{"formula": "La3MnAlS7", "sg": "P63", "case": "at 600 K", "xc": "r2SCAN", "frequency at which the normalised accumulated lattice thermal conductivity for 100 nm crystallites reaches 50% [cm-1]": 40, "frequency at which the normalised accumulated lattice thermal conductivity for 100 nm crystallites reaches 90% [cm-1]": 118}
{"formula": "anti-PbCl2-type Cs2Se", "xc": "r2SCAN and r2SCAN+rVV10", "static dielectric constant ε0": 8.7}
{"formula": "K2AgP", "sg": "Cmcm", "xc": "r2SCAN + SOC", "remark": "The undoped crystal's own electrons and holes change the coefficient by 10 μV/K or more up to 10¹⁸ per cm³ at 900 K, and the second set's often at heavier doping and lower temperature too. Those values hang on the gap, and on giving electrons and holes the same relaxation time. r2SCAN usually makes a gap too narrow. HSE06 gives these bands a gap of 1.83 eV", "intrinsic conductivity normalised by the relaxation time τ at 900 K [×10¹⁸ per Ω m s]": 0.0015}
{"formula": "SrCaSn2O6", "sg": "Pmc21", "xc": "r2SCAN", "remark": "without LO-TO splitting", "highest phonon wavenumber at q = 0 (without LO–TO splitting) [cm-1]": 739}
{"formula": "orthorhombic MnFeP", "xc": "PBEsol", "spin-resolved λtr for the minority channel": 0.49}
{"formula": "half-Heusler ScNiBi", "sg": "F-43m", "xc": "r2SCAN + SOC", "remark": "The undoped crystal's own electrons and holes change the coefficient by 10 μV/K or more up to 10¹⁸ per cm³ at 300 K, up to 10²⁰ at 600 K and up to 10²⁰ at 900 K, and the second set's often at heavier doping and lower temperature too. Those values, of which some even have their sign reversed, hang on the gap, and on giving electrons and holes the same relaxation time. HSE06 gives these bands a gap of 0.18 eV", "intrinsic conductivity normalised by the relaxation time τ at 300 K [×10¹⁸ per Ω m s]": 0.080, "intrinsic conductivity normalised by the relaxation time τ at 600 K [×10¹⁸ per Ω m s]": 1.6, "intrinsic conductivity normalised by the relaxation time τ at 900 K [×10¹⁸ per Ω m s]": 5.2}
{"formula": "2H-CuInO2", "sg": "P63/mmc", "xc": "HSE06 + SOC", "thermopower S (undoped, a direction, 900 K) [μV K⁻¹]": -539, "intrinsic c-axis thermopower at 900 K [μV K⁻¹]": -865}
{"formula": "Mn3Sn2", "sg": "Pnma", "case": "evaluated at temperature T = 600 K", "xc": "r2SCAN", "remark": "metallic, and in good metals electrons carry most of the heat; by PBEsol, their part is 5.6 W/(m K) at 300 K; the lattice part leaves out scattering by electrons, so may be too high", "lattice thermal conductivity (kL) [W m-1 K-1]": 1.1, "isotope-pure lattice thermal conductivity (LTC) [W m-1 K-1]": 1.1, "lattice thermal conductivity κL for 100 nm grains [W m-1 K-1]": 0.94, "lattice thermal diffusivity [mm²/s]": 0.49, "isochoric heat capacity Cv [MJ/(m³ K)]": 2.22, "heat-capacity-weighted mean anharmonic linewidth relative to frequency (%)": 4.6}
{"formula": "IrSe2F", "sg": "R3m", "case": "evaluated at temperature T = 300 K", "xc": "r2SCAN+rVV10", "median MFP of heat-carrying phonons [nm]": 63, "median vg of heat-carrying phonons [km s⁻¹]": 2.6, "median lifetime of heat-carrying phonons [ps]": 20}
{"formula": "Li3YBi2", "sg": "P-3m1", "case": "electrons", "xc": "r2SCAN + SOC", "remark": "The undoped crystal's own electrons and holes change the coefficient by 10 μV/K or more up to 10²¹ per cm³ at 300 K, up to 10²¹ at 600 K and up to 10²¹ at 900 K, and the second set's often at heavier doping and lower temperature too. Those values hang on the overlap, and on giving electrons and holes the same relaxation time. r2SCAN can close a real gap. HSE06 gives these bands no gap", "thermoelectric power (TEP) at 900 K with doping of 1e+18 per cubic centimetre [μV K⁻¹]": -24, "thermoelectric power (TEP) at 900 K with doping of 1e+19 per cubic centimetre [μV K⁻¹]": -26, "thermoelectric power (TEP) at 900 K with doping of 1e+20 per cubic centimetre [μV K⁻¹]": -41, "thermoelectric power (TEP) at 900 K with doping of 1e+21 per cubic centimetre [μV K⁻¹]": -87}
{"formula": "Ruddlesden-Popper Ca2MnO4", "sg": "I4_1/acd", "xc": "r2SCAN+U", "Ca-projected mean phonon frequency [cm-1]": 211, "Mn-projected mean phonon frequency [cm-1]": 350, "O-projected mean phonon frequency [cm-1]": 416}
{"formula": "CuGaTeS", "sg": "I2_12_12_1", "xc": "r2SCAN", "phonon free energy at 50 K [meV atom⁻¹]": 30, "phonon free energy at 100 K [meV atom⁻¹]": 25, "phonon free energy at 200 K [meV atom⁻¹]": 4, "phonon free energy at 298 K [meV atom⁻¹]": -27, "phonon free energy at 600 K [meV atom⁻¹]": -168, "phonon free energy at 1000 K [meV atom⁻¹]": -413}